Computed values

At the DFT (PBEsol) level, SrLuS2 (R-3m) shows a resistivity at 300 K of 17.9 μΩ cm.

According to DFT (PBEsol), trigonal Sc2InTi2N3 (P3m1, #156) has a resistivity at 300 K of 61.6 μΩ cm.

At the r2SCAN meta-GGA level, hexagonal VP (vanadium monophosphide) (P-6m2, #187) shows a resistivity at 300 K of 25.9 μΩ cm.

At the r2SCAN meta-GGA level, Ti5Sn3O (P63/mcm) shows a resistivity at 300 K of 79.7 μΩ cm.

According to DFT (PBEsol), trigonal Cu2Al3 (P-3m1, #164) has a resistivity at 300 K of 7.4 μΩ cm.

According to r2SCAN meta-GGA, epsilon-NiIn (P6/mmm) has a resistivity at 300 K of 8.2 μΩ cm.

According to r2SCAN meta-GGA, orthorhombic Zr2Be2SiB (Pmmn, #59) has a resistivity at 300 K of 13.7 μΩ cm.

At the DFT (PBEsol) level, hexagonal MoNiP2 (P63/mmc, #194) shows a resistivity at 300 K of 20.6 μΩ cm.